Simulation summary

Within DFT (r2SCAN), a neutral aluminum vacancy (next to 6 Al, 6 Pt and 1 Rh) in Al4Pt3Rh [R3] (calculated in a cell of 32 atoms) is found to have an average outward displacement of the defect's nearest neighbors of -0.026 Å and a maximum host-atom displacement of 0.066 Å.

SnHgS [P3m1] was studied in hybrid DFT (HSE06), where its CBM effective mass equals 0.23 m0.

Within hybrid DFT (HSE06), P substituting for S in FrNa2AsS4 [I-42m] (1 in 16) is found to have a lattice constant a of 7.246 Å, a c lattice constant of 9.047 Å, a d_avg (doped site to nearest atom) of 2.256 Å and a relative variation of the volume per atom of 0.710 %.

Within DFT (r2SCAN), the (110) surface of Li2MgIn [Fm-3m] (9.4 Å film) is found to have a mean NN distance of 2.937 Å, a film thickness (nucleus to nucleus) of 8.227 Å and a minimum atomic pair distance r_min of 2.905 Å.

Within HISS, the (11-20) facet of Ga4NiCo2Ir [R-3m] (4.1 Å thick) is found to have a calculated bandgap of 0.0 eV.

The (0001) facet of Zn2Co3Nb2 [R-3m] (6.3 Å thick) was studied in DFT (r2SCAN), where its electronic density of states near the Fermi level (within about 0.2 eV) equals 0.625 states/eV per atom, its spin polarization ratio near the Fermi energy equals 0.45 % and its largest single-site spin moment (m_max) equals 1.304 μ_B.

The (010) facet of AlInBSb3 [Cm] (4.2 Å thick) was studied in DFT (r2SCAN), where its surface energy γ equals 0.4 J m⁻².

A platinum dopant on a nickel site (site 1 of 2) in Al2Ni3 [Fdd2] (substituted fraction x = 1/18) was studied in DFT (LDA) (remark: doubtful: it includes the strain energy of another functional's geometry), where its substitution energy equals -0.5 eV.